First-principles data

According to DFT (r2SCAN), TiTaFe4SnGe (P4/mmm) has a density of 9.77 g/cm³, a cohesive energy of 4.92 eV/atom and a states at Fermi level of 0.489 per eV per atom. According to DFT (r2SCAN), CaFeNbO$_6$Sr (C2/c, No. 15) has a density of 5.10 g/cm³, an energy above competing phases of 23 meV/atom and a cohesive energy of 6.05 eV/atom. At the DFT (r2SCAN) level, C$_2$Mn$_2$SiTi (P6$_3$/mmc, No. 194) shows a formation energy of -0.39 eV per atom. At the r2SCAN+rVV10 level, PdPtSr$_2$ (Amm2, No. 38) shows a volume of 26.1 Å³ per atom. According to r2SCAN+rVV10, In$_2$Se$_5$Si (C222$_1$, No. 20) has a formation energy of -0.59 eV per atom. At the r2SCAN+rVV10 level, GaMoSbSe$_5$ (P$\bar{1}$, No. 2) (no spin) shows a volume of 24.9 Å³ per atom. According to DFT (r2SCAN), HfSn$_3$ (Cmmm, No. 65) has a volume of 25.8 Å³ per atom. According to DFT (r2SCAN), Sr3Y2Sb4 (Pnma) has a density of 4.76 g/cm³, an energy above competing phases of 112 meV/atom and a cohesive energy of 3.85 eV/atom. At the DFT (r2SCAN) level, the (213) surface of NiPd2Zn (Fm-3m) shows a work function of 4.52 eV. According to DFT (r2SCAN), Mn$_2$NiZn (Fm$\bar{3}$m, No. 225) has a density of 7.39 g/cm³, an energy above competing phases of 16 meV/atom, a cohesive energy of 3.33 eV/atom and a states at Fermi level of 0.43 per eV per atom. At the DFT (r2SCAN) level, Be$_4$CCaN$_2$ (P4/mmm, No. 123) shows a volume of 8.1 Å³ per atom. At the r2SCAN+rVV10 level, Au$_2$CoMo$_2$Te$_5$ (P$\bar{1}$, No. 2) shows a volume of 24.4 Å³ per atom.